Si: silicon with 2 C and 2 O added, structure 5b5c28 / r²SCAN / energy relative to the starting structure: -0.36 eV
HfO2: the (−111) surface of monoclinic HfO2 with 4 H added and 1 O removed, structure 49bf69 / PBEsol / energy relative to the starting structure: -0.42 eV